First-principles data

TM gives YAuSi in Cmc21 a density of states within about 0.4 eV of the Fermi level of 0.438 states/eV per atom.

DFT (LDA) gives the (010) face of monoclinic Cu₂HgSiSSe₃ in #8 (8.0 Å slab) a surface energy of 0.67 J/m².

rMS-RPBEl gives TiNbZn2 in P4/mmm a density of states within about 0.4 eV of the Fermi level of 0.677 states/eV per atom.

MACE-MPA-0 (machine-learned potential) gives a neutral interstitial H atom in rhombohedral Tl₂InBiBr₆ in #146 (relative to the pure elements, supercell of 30 atoms) a formation energy of 0.98 eV.

r²SCAN+D3(BJ) gives HgMnF6 in C2/m a largest spin moment on one atom of 2.787 μB.

PET-OMAD-S (machine-learned potential) gives a neutral missing La atom (site 2 of 2) in trigonal La₃Rh₉B₂Ge in #164 (relative to the pure elements, supercell of 30 atoms) a formation energy of 5.95 eV.

DFT-PBEsol gives monoclinic ordered CoPTe₀.₇₅Se₀.₂₅ in #7 a shear modulus (Hill average) of 99.15 GPa, a Young's modulus (Hill average) of 240.1 GPa, a highest zone-centre vibration of the computed cell of 432.8 cm⁻¹, an energy of mixing from CoPSe and CoPTe in the Pbca structure of 18.31 meV/atom, a Poisson's ratio (Hill average) of 0.211 and a longitudinal speed of sound in a polycrystal of 6.141 km/s.

DFT-HSE06 gives the (110) face of monoclinic Zr₃FeCu in #12 (9.1 Å slab) a density of states within about 0.2 eV of the Fermi level of 0.637 states/eV per atom.

SevenNet-0 (machine-learned potential) predicts that CdGa2HfO6 in P-3m1 has a formation energy of -2.13 eV per atom.

DFT-HSE06 predicts that neutral antisite Te on the Se sublattice in rhombohedral Y₈SiTe₃Se₃ in #166 (supercell size: 30 atoms) has a density of states within about 0.4 eV of the Fermi level of 0.372 states/eV per atom.

mBEEF predicts that a neutral Cu interstitial in Mg2Pb2S3Se in Pm (32-atom cell, from the pure elements) (remark: doubtful: it includes the strain energy of another functional's geometry) has a formation energy of 1.99 eV.

DFT-r2SCAN predicts that the (001) surface of SrTeO4 in P2/c (10.6 Å film) has a surface energy of 0.71 J/m².

DFT-r2SCAN predicts that the (100) face of tetragonal TaIrNiZn in #119 (3.9 Å slab) has a surface energy of 2.39 J/m².

DFT-PBEsol predicts that monoclinic La₄Ag₂As₄SO in #8 has a volume of 23.2 Å³ per atom.

PET-OMat-S (machine-learned potential) predicts that a neutral N interstitial in NaTi2O4 in Fd-3m (28-atom cell, from the pure elements) has a formation energy of 2.54 eV.

MACE-MPA-0 (machine-learned potential) gives orthorhombic ordered Mg₀.₅Cd₀.₅S₀.₇₅Se₀.₂₅ in #38 a volume of 25.6 Å³ per atom.

DFT-r2SCAN gives a (110) film of Nb4VC5 (about 9 Å thick ({321} on the underlying cubic axes)) a work function of 3.52 eV.

DFT-PBEsol predicts that CsRbBi2O5 in P1 has a static dielectric constant of 13.8.

DFT-HSE06 gives a neutral missing Sr atom in tetragonal Sr₂Pt₃InGe₄ in #115 (relative to the pure elements, supercell of 30 atoms) (remark: doubtful: it includes the strain energy of another functional's geometry) a formation energy of 3.80 eV.

PET-OMat-S (machine-learned potential) predicts that the (112̄0) face of hexagonal MnRhAs in #186 (8.1 Å slab) has a surface energy of 1.09 J/m².

DFT-r2SCAN gives the (100) face of tetragonal BaNi₂Ga₂ in #139 (4.2 Å slab) (remark: doubtful) a density of states within about 0.2 eV of the Fermi level of 0.687 states/eV per atom.

DFT-r2SCAN predicts that a Sb atom occupying a Sn lattice site (next to 1 Ge and 3 Sn) in trigonal Sn₃Ge₇Si₂ in #156 (1 of 9 replaced) has a density of states within about 0.4 eV of the Fermi level of 0.206 states/eV per atom.

PET-OMAD-S (machine-learned potential) predicts that an Al atom occupying a Ga lattice site in Nb₂GaC MAX phase in #194 (1 of 8 replaced) has a substitution energy of 0.16 eV.

DFT-r2SCAN predicts that hexagonal ScCo₆Ge₆ in #191 has a density of states within about 0.4 eV of the Fermi level of 0.551 states/eV per atom.